Crystal & Symmetry & System & Functional & Remark & Result \\
\hline
elemental ruthenium & Fmm2, No. 42 & - & r2SCAN & - & electronic density of states near the Fermi level (within about 0.2 eV) 0.760 states/eV per atom; Fermi velocity averaged over the Fermi surface 6.035 10⁵ m/s; energy with respect to the hexagonal close-packed structure 116.8 meV/atom \\
InGaTe & P3m1, No. 156 & -2% uniaxial strain along [0001] & LDA & - & electronic density of states near the Fermi level (within about 0.2 eV) 0.306 states/eV per atom; Fermi velocity averaged over the Fermi surface 7.472 10⁵ m/s; strain energy 0.765 meV/atom; applied uniaxial stress (σ > 0 for tension) -0.541 GPa \\
Al5As2Sb3 & R-3m & -3% biaxial strain in the (11-20) plane, other dimensions held & PBEsol & - & electronic density of states near the Fermi level (within about 0.2 eV) 0.389 states/eV per atom; strain energy 21.62 meV/atom; average of the two in-plane principal stresses (tension taken as positive) -5.922 GPa \\
T′-La2CuO4 & I4/mmm & +3% biaxial strain in the (110) plane, other dimensions held & HISS & - & electronic density of states near the Fermi level (within about 0.2 eV) 0.084 states/eV per atom; strain energy 26.01 meV/atom; average of the two in-plane principal stresses (tension taken as positive) 9.148 GPa \\
Zn2PbO4 & Cmmm & - & r2SCAN-L & - & electronic density of states near the Fermi level (within about 0.2 eV) 0.117 states/eV per atom \\
BaCaSb & P4/nmm & - & WC & doubtful: the average over energy may be far from the value at the Fermi level itself, and can even change the other way & electronic density of states near the Fermi level (within about 0.2 eV) 1.545 states/eV per atom \\
ordered Ta0.5Nb0.5Ru2Rh & P4/mmm, No. 123 & - & LAK & - & electronic density of states near the Fermi level (within about 0.2 eV) 0.898 states/eV per atom \\
NbZr2CN2 & Imm2, No. 44 & - & PBEsol & - & electronic density of states near the Fermi level (within about 0.2 eV) 0.330 states/eV per atom; G_H 172.2 GPa; isotropic Young's modulus in the Voigt–Reuss–Hill (VRH) scheme 427.4 GPa; ħω_p (directional average) 6.677 eV; ⟨ρλ⟩ (orientational average) 8.764 10⁻¹⁶ Ω m²; Voigt-Reuss-Hill Poisson ratio ν_VRH 0.241 \\
Ti3MoAl2 & P-3m1, No. 164 & - & r2SCAN & - & electronic density of states near the Fermi level (within about 0.2 eV) 0.395 states/eV per atom; ħω_p (directional average) 1.553 eV; free-carrier plasma energy in the ab plane 1.592 eV; c-axis unscreened plasma energy 1.474 eV; ⟨ρλ⟩ (orientational average) 44.06 10⁻¹⁶ Ω m²; resistivity–mean free path product in the basal plane 42.39 10⁻¹⁶ Ω m² \\
CuAu-type InMg & - & - & WC & - & electronic density of states near the Fermi level (within about 0.2 eV) 0.396 states/eV per atom \\
TaNi2Cu & I-4m2, No. 119 & - & PBEsol & - & electronic density of states near the Fermi level (within about 0.2 eV) 0.950 states/eV per atom; Fermi velocity averaged over the Fermi surface 1.963 10⁵ m/s; G_H 61.76 GPa; isotropic Young's modulus in the Voigt–Reuss–Hill (VRH) scheme 169.8 GPa; stiffness matrix element C11 274.6 GPa; stiffness matrix element C12 225.6 GPa \\
SrCu2 & Fd-3m, No. 227 & - & LDA & - & electronic density of states near the Fermi level (within about 0.2 eV) 0.650 states/eV per atom \\